Task: estimate the r2SCAN+rVV10 result for wurtzite-type GaN with magnesium substituted on 12.5% and tungsten on 4.17% of the cation sites (no applied stress, one SQS realization with cell contents Ga40Mg6W2N48).
Answer: effective coordination number of Ga 3.9, average bond length l_av of Ga 1.943 Å, effective coordination number of Mg 4.0, average bond length l_av of Mg 2.047 Å, effective coordination number of W 4.0 and average bond length l_av of W 1.874 Å

Task: estimate the DFT (LDA) result for tetragonal (P42/nmc) ZrO2:Sc with Sc at a cation-site fraction of 12.5% and compensating V_O at an O-site fraction of 3.12% (lattice-matched to the polar phase's (111) plane under 0% biaxial strain, own minimum-energy orientation, cation disorder from a single Zr28Sc4O62 SQS) (remark: the same calculation in r2SCAN+rVV10 missed its lab check).
Answer: direction-averaged clamped-strain static permittivity 36.5, static κ normal to the film at fixed strain, fourfold axis about 55° off the film normal 33.9, lowest eigenvalue of the clamped static dielectric tensor 22.7, ε_2^S (static, ε_1^S ≤ ε_2^S ≤ ε_3^S, principal values) 41.6 and highest principal static relative permittivity at constant strain 45.2

Q: What does r2SCAN on HSE06 geometries give for the B_{Si}-N_{O} complex in zircon-type hafnium silicate (charge -1, spin 1/2, about Cs symmetry, nucleus: O with 1 Si at 1.62 Å and 2 Hf at 2.11 to 2.25 Å, 2.88 Å from the atom with the most spin, mean of 2 alike)?
A: The Voronoi atomic spin population ρ is 0.018 electrons.

Task: estimate the PBEsol + Kubo-Greenwood result for Zr randomly substituted for Al in nickel monoaluminide (Pm-3m) (mean over directions with stationary atoms, defect-to-lattice-site ratio 11.8:100, or 24% of the aluminum positions).
Answer: residual resistivity ρ_0 91.4 μΩ·cm and specific residual resistivity of the defects ρ_0/c 7.8 μΩ cm per % of sites

Q: What does RPBE//r2SCAN+rVV10 give for the etch step (*Si)2GeCl2 → the surface without it + GeCl2(g) (GeCl2 leaving; once the site has reacted with 1 HCl) on Cl-terminated Si0.5Ge0.5(100)-(2×1) with one Cl per dimer atom (at the Ge that starts bonded to Cl at 2.17, Cl at 2.19, Si at 2.41 and Si at 2.43 Å, whose 2.43 Å bond breaks, whose 2.41 Å bond breaks, 1.22 nm² cell) (remark: r2SCAN+rVV10 missed its lab check on barriers; includes the strain of a crowded layer; one random arrangement of the alloy)?
A: The forward barrier height ΔE‡ is 1.25 eV, the activation barrier in the backward direction from an intermediate is 0.85 eV and the overall activation energy (maximum energy rise from any state to any later state, desorption included) is 1.25 eV.

Q: What does DFT (r2SCAN) give for Y on Hf's site next to interstitial H in HfO2 (Pca21) (in its lowest form at each charge) (remark: not checked against measurements)?
A: The lowest principal value of the defect elastic dipole, q = -2, Fermi energy at the valence-band maximum (expansion positive) is 6.4 eV, the intermediate principal value of the elastic dipole tensor (positive = expansive) for charge state -2, Fermi level at the VBM is 11.8 eV and the most positive principal value of the elastic dipole tensor for charge state -2, Fermi level pinned at the VBM (positive for an expansive defect) is 24.0 eV.

Q: What does r2SCAN+rVV10 on r2SCAN geometries give for interstitially incorporated Rh in amorphous SrTiO3 (charge state +2, E_F at midgap, averaged over the lowest-energy site of each cell) (remark: not checked against measurements; a learned potential made the glass)?
A: The solution energy with respect to elemental bulk Rh is 1.54 eV and the solution energy relative to an isolated Rh atom is -4.25 eV.

Q: What does harmonic transition-state theory on r2SCAN+rVV10//rev-vdW-DF2 give for the reaction Ru(CH2CHCH2)2* + O* → Ru(CH2CHCH2)* + CH2CHCH2O* on Ru(0001) (remark: the same calculation in rev-vdW-DF2 missed its lab check on barriers; the saddle is only one stage's, and another may be higher; a lower path, on which other bonds change too, may exist; the barrier may be far too high, as the path may not begin at the reactant's lowest pose; DFT didn't follow the whole path)?
A: The log10 k_fwd (s⁻¹ per site, unit coverages) at 200 °C is -17.1, the log10 k_fwd (s⁻¹ per site, unit coverages) at 300 °C is -11.6, the log10 k_fwd (s⁻¹ per site, unit coverages) at 400 °C is -7.8 and the base-10 logarithm of the per-site reverse rate constant in s⁻¹ at 300 °C and unit coverages is -2.5.

Task: estimate the DFT (r2SCAN) result for Co_{Y} in cubic yttrium oxide (Y site, CN = 6 (O), d_avg = 2.28 Å, M = 3 μB (q = +1), 4 μB (q = 0), metastable at q = +1) (remark: the same atoms are lower as another defect; from an extrapolated curve; such values missed their lab check).
Answer: E_rel (q = +1, from the q = 0 geometry) 0.90 eV and Huang–Rhys factor for lattice relaxation after the charge-state change 0 → +1, evaluated in charge state +1 20

Task: estimate the r2SCAN+rVV10 result for the reaction Ti(acnac)* + Hacnac(g) → Ti(acnac)2* + H* (on O) (acnac = 4-iminopent-2-en-2-olate) at a top Ti atom (originally bonded to 5 O) on clean TiO2(110) (rutile) (1.15 nm^2 surface supercell) (remark: not checked against measurements; a state may be metastable; crowded by its periodic images; sensitive to the slab's thickness).
Answer: reaction energy of the ligand's uptake -0.47 eV

Task: estimate the r2SCAN+rVV10 result for the reaction Si-O + NH3 → Si-NH2 + H-O of one molecule with one Si-O bond in a-CaMgSi2O6 (at one 1.62 Å bond picked for a low transition state, with the attacked Si bonded to 4 O, and the leaving O to 1 Si, 2 Mg and 1 Ca at angles of 77°, 96° and 147° to the bond) (remark: a learned potential made the glass; other bonds change too; the highest of 3 saddles; rough, as the saddle's unstable mode wasn't resolved; the attacked bond doesn't fully break).
Answer: ZPE correction to the TS energy (relative to the gas-phase molecule and the empty glass) 0.05 eV

Task: estimate the HSE06 on r2SCAN geometries result for an O atom (bonded to 1 In, 1 Ga and 1 Zn; to 1 In, 1 Ga and 2 Zn without the defect; 3.36 Å from the defect) at an O vacancy (charge +2; the missing O was bonded to 2 In and 1 Zn; nearest metals Zn at 2.3 Å, In at 2.3 Å, In at 2.8 Å, In at 3.1 Å and In at 3.2 Å) in amorphous In-Ga-Zn-O (In:Ga:Zn = 2:1:3) (remark: such values missed their lab check; a learned potential made the glass).
Answer: ¹⁷O NMR quadrupolar coupling parameter C_Q 4.90 MHz

Task: estimate the r2SCAN-D4//ωB97X-D3(BJ) result for the reactant complex of the gas-phase oxidative addition TaHCp2 + N2H4 → TaH(NH2)2Cp2 (triplet electronic state) (remark: not checked against measurements; strong spin-orbit coupling is left out).
Answer: enthalpy at 298 K with respect to the infinitely separated reactants -18.3 kJ mol⁻¹

Q: What does DD-r2SCAN give for the Zr_{Sc}-H_{i} complex in cubic scandium oxide (charge-state-specific ground-state geometry) (remark: the pair may not be bound; not checked against measurements)?
A: The lowest principal value of the defect elastic dipole, q = -2, Fermi energy at the valence-band maximum (expansion positive) is 9.9 eV, the intermediate principal value of the elastic dipole tensor (positive = expansive) for charge state -2, Fermi level at the VBM is 11.9 eV and the most positive principal value of the elastic dipole tensor for charge state -2, Fermi level pinned at the VBM (positive for an expansive defect) is 14.3 eV.

Task: estimate the transition-state theory on r2SCAN+rVV10 result for the etch step (*Ge)(*GeF)2GeF + MeOH(g) → (*Ge)(*GeF)2Ge(OCH3) + HF(g) (MeOH replacing F) on Ge(110), with one F on each top Ge atom (1.36 nm² cell) (remark: this method missed its lab check on barriers; the products lie above the transition state).
Answer: log10 of the gas-surface reaction rate per open site in s⁻¹ at 1 Torr and 250 °C, gas phase as the initial state 1.8, log10 of the gas-surface reaction rate per open site in s⁻¹ at 1 Torr and 600 °C, gas phase as the initial state 1.6, lg(k/s⁻¹) at 25 °C, reactant already adsorbed 2.2, lg(k/s⁻¹) at 250 °C, reactant already adsorbed 6.5 and lg(k/s⁻¹) at 600 °C, reactant already adsorbed 8.7

Task: estimate the DFT (r2SCAN) result for In_Hf near the a-HfO2/a-In3GaZn2O8 interface (within a-HfO2, 5.6 Å beyond interface 2, first shell of 6 O) (remark: one site in one model; a metastable level in HSE06; involves a charge at which the stack's own anions bond to each other; the same calculation in HSE06 missed its lab check).
Answer: Fermi level above the amorphous In3GaZn2O8 VBM at which charge states +1 and 0 have equal formation energy 0.46 eV